According to r2SCAN, V6CO2 (space group P-31m) (on the lattice of Ti6CO2) has a mean distance to the nearest neighbour of 2.060 Å and a mean distance from the V site to its 3 nearest neighbours of 2.097 Å. According to HISS, Cu5Si (space group P-62m) has a volume of 12 Å³ per atom. According to optPBE-vdW, Hf3TiSn8 (space group P422) has a formation energy of -0.1 eV per atom. At the PBEsol level, AgCs2PBr6 (space group Fm-3m) shows a shear modulus (Hill average) of 12.83 GPa, a Young's modulus (Hill average) of 33.75 GPa, an elastic constant C11 of 51.14 GPa, an elastic constant C12 of 20.03 GPa and an elastic constant C44 of 11.29 GPa. At the r2SCAN level, Au4Pd6YCa (space group Immm) (remark: doubtful: the cell and its end members may not have kept one structure) shows an energy of mixing from CaPd3Au2 and YPd3Au2 in the P6/mmm structure of -3.019 meV/atom. At the r2SCAN+SOC level, GaZnHf2 (space group Amm2) shows a density of states within about 0.2 eV of the Fermi level of 0.635 states/eV per atom and a mean Fermi velocity of 4.724 10⁵ m/s. At the DD-RSH-CAM level, TiP2O6F2 (space group P-3m1) (-1.5% biaxial strain in the (0001) plane) shows a calculated smallest direct gap of 6.894 eV. At the r2SCAN+D3(BJ) level, TiTe3 (space group P21/m) (at 2 GPa) (remark: without LO-TO splitting) shows a highest zone-center phonon of 267 cm⁻¹. At the PET-OMAD-S (machine-learned potential) level, Li9BiSb2 (space group Immm) shows a bulk modulus of 31 GPa. According to WC, CaCdBr2 (space group R-3m) has an elastic constant C44 of -0.95 GPa. At the PET-OMAD-S (machine-learned potential) level, Nb4SiC2P (space group P-6m2) shows a volume of 14 Å³ per atom. At the LDA level, CrB-type VB (-1.6% uniaxial strain along [010]) shows a density of states within about 0.2 eV of the Fermi level of 0.301 states/eV per atom and a mean Fermi velocity of 3.928 10⁵ m/s.